First-principles data

HSE predicts that Hf2Ta2C3 (R3m) (remark: doubtful: it includes the strain energy of another functional's geometry) has a formation energy of -0.80 eV/atom.

OFR2 predicts that tetragonal intermetallic NiAu₂Zn₃ (P4/mmm) (remark: doubtful: it includes the strain energy of another functional's geometry) has a formation energy of -0.20 eV/atom.

r²SCAN predicts that hexagonal intermetallic Y₂Fe₃Al (P6₃/mmc) has a formation energy of -0.09 eV/atom.

LDA predicts that Ta2Nb2C5 (Cm) (remark: doubtful: it includes the strain energy of another functional's geometry) has a formation energy of -0.10 eV/atom.

r²SCAN gives Ba3SrMg4Ag4 (Amm2) a formation energy of -0.19 eV/atom.

r²SCAN+rVV10 gives hexagonal zirconium titanium niobium nitride Zr₂TiNbN₄ (P6̄m2) (remark: doubtful: it includes the strain energy of another functional's geometry) a formation energy of -1.77 eV/atom.

r²SCAN gives rhombohedral platinum aluminum indium silicide Pt₆Al₅In₃Si (R3) a formation energy of -0.79 eV/atom.

r²SCAN+rVV10 predicts that PdNi5 (P-3m1) has a formation energy of 0.07 eV/atom.

HSE gives V2Ni3 (Cmcm) (remark: doubtful: it includes the strain energy of another functional's geometry) a formation energy of -0.17 eV/atom.

GGA-PBEsol gives monoclinic lanthanum platinum germanide La₃Pt₂Ge₄ (C2/m) a formation energy of -1.02 eV/atom.

HSE predicts that monoclinic Zn₅In₂Te₆Se₂ (Cm) has a formation energy of -0.60 eV/atom.

PET-MAD-S 1.6 (machine-learned potential) predicts that SrAg3Ga2 (C2/m) has a formation energy of -0.26 eV/atom.